| formula | space group | system | theory | remark | result |
|---|---|---|---|---|---|
| tetragonal Ca2Ir4ZnGa3 | #115 | point defect V_Ga^{×} (4-fold site), supercell of 30 atoms | HSE06 | - | electronic DOS in a window of about ±0.4 eV centered on the Fermi energy 0.408 states/eV per atom |
| TiMo3N4 | P63/mmc | O substituting for N (next to 6 Mo), 1 in 16 | rVV10 | - | electronic DOS in a window of about ±0.4 eV centered on the Fermi energy 0.477 states/eV per atom |
| tetragonal RhPd2Cu5 | #139 | point defect V_Pd^{×}, supercell of 32 atoms | HSE12s | - | electronic DOS in a window of about ±0.4 eV centered on the Fermi energy 0.370 states/eV per atom |
| Au3Cu | Pm-3m | Rh substituting for Cu, 1 in 8 | vdW-DF3-opt1 | - | electronic DOS in a window of about ±0.4 eV centered on the Fermi energy 0.351 states/eV per atom |
| tetragonal MgZr2Ti | #123 | point defect Ti_i^{×}, supercell of 36 atoms | SOGGA | - | electronic DOS in a window of about ±0.4 eV centered on the Fermi energy 0.970 states/eV per atom |
| Ca3RhGa3Ge2 | P-62m | neutral Ga vacancy, 27-atom cell | PBEsol | - | electronic DOS in a window of about ±0.4 eV centered on the Fermi energy 0.450 states/eV per atom |
| hexagonal TiIrGe | #190 | point defect Sb_Ge, 1 in every 12 substituted | r²SCAN+SOC | - | electronic DOS in a window of about ±0.4 eV centered on the Fermi energy 0.365 states/eV per atom |
| orthorhombic TaRhGe | #62 | - | PBEsol | - | electronic DOS in a window of about ±0.4 eV centered on the Fermi energy 0.393 states/eV per atom |
| Rb2NaHgF6 | I4/m | - | HISS | doubtful: the average over energy may be far from the value at the Fermi level itself, and can even change the other way | electronic DOS in a window of about ±0.4 eV centered on the Fermi energy 0.275 states/eV per atom |
| monoclinic MnS2 | #6 | point defect V_S^{×} (site 4 of 4), supercell of 24 atoms | vdW-DF2 | - | electronic DOS in a window of about ±0.4 eV centered on the Fermi energy 0.278 states/eV per atom; degree of spin polarisation around EF -2.06 %; total spin magnetic moment of the cell 1.681 μB; maximum site-projected spin moment 2.898 μB |
| Mo6BiSe8 | R-3 | S substituting for Se (4-fold site), 1 in 16 | PBEsol | - | electronic DOS in a window of about ±0.4 eV centered on the Fermi energy 0.423 states/eV per atom |
| tetragonal Pd2Cu9Au3 | #139 | - | optPBE-vdW | - | electronic DOS in a window of about ±0.4 eV centered on the Fermi energy 0.297 states/eV per atom |
| monoclinic ordered InP0.6As0.4 | #12 | point defect Se_P (site 2 of 2), 1 in every 9 substituted | HSE06 | - | electronic DOS in a window of about ±0.4 eV centered on the Fermi energy 0.357 states/eV per atom |
| cubic ZrNi4Ga | #216 | point defect V_Ga^{×}, supercell of 24 atoms | LDA | - | electronic DOS in a window of about ±0.4 eV centered on the Fermi energy 0.822 states/eV per atom |
| YPt2Ge | P63/mmc | - | r²SCAN+SOC | - | electronic DOS in a window of about ±0.4 eV centered on the Fermi energy 0.376 states/eV per atom |
| triclinic Y2Sc4As3Te3 | #2 | - | PBEsol | - | electronic DOS in a window of about ±0.4 eV centered on the Fermi energy 0.434 states/eV per atom; excess enthalpy over a mechanical mixture of R-3m Sc2AsTe and R-3m Y2AsTe 14.36 meV per atom |